First-principles data

tetragonal AlSc₂Zn (space group P4/mmm), (110)-plane biaxial strain: +1%; DFT (PBEsol); V/N 19 Å³ per atom
tetragonal N₆Ti₅Zr (space group P4/mmm); hybrid DFT (HSE06); V/N 10 Å³ per atom
orthorhombic Au₂SSe₂Sn (space group Cmc2₁); DFT (r2SCAN); formation energy -0.2 eV per atom
Heusler InNi₂Sc; hybrid DFT (HSE06); density of states within about 0.2 eV of the Fermi energy 0.443 states/eV per atom; Fermi-surface average of vF 6.906 10⁵ m/s
trigonal Al₃AsInP₃ (space group P3m1); MACE-MPA-0 (machine-learned potential); V/N 23 Å³ per atom
orthorhombic MoO₈V₂ (space group Cmm2), +2% biaxial (001) strain at constant perpendicular cell length; DFT (PBEsol); elastic strain energy 13.18 meV atom⁻¹; average of the two in-plane principal stresses (tension taken as positive) 7.888 GPa
YAgTiS4 (space group Imma); DFT (r2SCAN); theoretical Eg 0.2 eV
monoclinic H₂S₃SeY₂ (space group Pm), uniaxial strain ε = +1.5% along [010]; PET-OMat-S+D3(BJ) (machine-learned potential); elastic strain energy 1.060 meV atom⁻¹; uniaxial stress σ (positive in tension) 1.053 GPa